(2×1) reconstruction of clean Si(001), reaction AlCl3(g) → AlCl2* + Cl* (dissociative adsorption; the two halves go to the two atoms of one dimer) at whichever two nearby dimer atoms give the lowest path (bare Si and bare Si), simulation box cross-sectional area: 2.36 nm2 by HSE06-D3(BJ)//r2SCAN+rVV10 (remark: its k-points omit Γ, so the gap may be too wide) → theoretical energy gap of the unreacted thin slab including surface states 0.94 eV, highest occupied level of the slab relative to the vacuum level before the reaction -5.49 eV, E_LUMO of the slab vs. vacuum (before the step) -4.55 eV, theoretical thin-slab band gap including surface states with the products adsorbed 1.00 eV